Simulation summary

Calculations on a sheet of NbWS4 with GFN1-xTB (tight binding) yield a DOS near EF (about ±0.2 eV) of 0.796 states/eV per atom. With MS2, we obtain for In2PSb in P3m1 (at 4 GPa) a DOS near EF (about ±0.2 eV) of 0.022 states/eV per atom. Calculations on rhombohedral MoNbTaP3 in R3 ((10-10) biaxial strain, ε = +1.6%) with DFT (PBE) yield a DOS near EF (about ±0.2 eV) of 0.445 states/eV per atom. With rev-vdW-DF2, we obtain for hexagonal ZrTiS4 in P-6m2 (remark: doubtful) a DOS near EF (about ±0.2 eV) of 0.297 states/eV per atom. Calculations on a sheet of FeI2 with WC yield a DOS near EF (about ±0.2 eV) of 1.095 states/eV per atom, a spin polarization near EF of -99.74 % and a largest atomic spin magnetic moment of 3.462 Bohr magnetons. Calculations on hexagonal SnWSe4 in P-6m2 with DFT (r2SCAN) yield a DOS near EF (about ±0.2 eV) of 0.262 states/eV per atom. With DFT-LDA, we obtain for orthorhombic Ti3NbSi2Ge2 in Pmmm (+1% uniaxial deformation along [001]) a DOS near EF (about ±0.2 eV) of 0.623 states/eV per atom, a strain energy per atom of 0.652 meV/atom and an applied uniaxial stress (σ > 0 for tension) of 1.299 GPa. With PBE+D3(BJ), we obtain for hexagonal ReSTe in P-6m2 a DOS near EF (about ±0.2 eV) of 0.771 states/eV per atom, a spin polarization near EF of 10.36 % and a largest atomic spin magnetic moment of 0.409 Bohr magnetons. Calculations on rhombohedral IrLaPb2O6 in R-3 with TPSS yield a DOS near EF (about ±0.2 eV) of 0.633 states/eV per atom and a largest atomic spin magnetic moment of 0.000 Bohr magnetons. With revPBE, we obtain for tetragonal Al2NiRu in P4/mmm (-0.5% uniaxial deformation along [100]) a DOS near EF (about ±0.2 eV) of 0.346 states/eV per atom and a ⟨vF⟩ of 5.340 10⁵ m/s. With revPBE, we obtain for rock-salt TiN in Fm-3m a DOS near EF (about ±0.2 eV) of 0.406 states/eV per atom and a ⟨vF⟩ of 7.281 10⁵ m/s. With DFT (PBEsol), we obtain for tetragonal lanthanum aluminum germanide in I41md (remark: doubtful) a DOS near EF (about ±0.2 eV) of 0.226 states/eV per atom. Calculations on rhombohedral WHfCN in R3m (under 5 GPa pressure) with DFT (r2SCAN) yield a DOS near EF (about ±0.2 eV) of 0.293 states/eV per atom and a ⟨vF⟩ of 6.651 10⁵ m/s. Calculations on tetragonal NbZrSr2O6 in P4/mmm (under 2 GPa pressure) with DFT-LDA yield a DOS near EF (about ±0.2 eV) of 0.197 states/eV per atom. With PBE+D3(BJ), we obtain for monoclinic NbLuSe6 in Pm (under 4 GPa pressure) a DOS near EF (about ±0.2 eV) of 0.255 states/eV per atom. With DFT (r2SCAN), we obtain for hexagonal Cu2SeTe in P-6m2 (+0.8% uniaxial deformation along [0001]) a DOS near EF (about ±0.2 eV) of 0.579 states/eV per atom, a ⟨vF⟩ of 6.252 10⁵ m/s, a strain energy per atom of 0.182 meV/atom and an applied uniaxial stress (σ > 0 for tension) of 0.290 GPa.